Computed values

Formula; Symmetry; Functional; Result
rhombohedral UZrN2; R-3m, No. 166; r²SCAN; "μ_0M_s 0.46 T; spin polarization P at the Fermi energy 11 %"
orthorhombic VCrNiIr; Pmmm, No. 47; r²SCAN; "vanadium site moment -0.89 μB; chromium site moment 2.27 μB; nickel site moment -0.07 μB"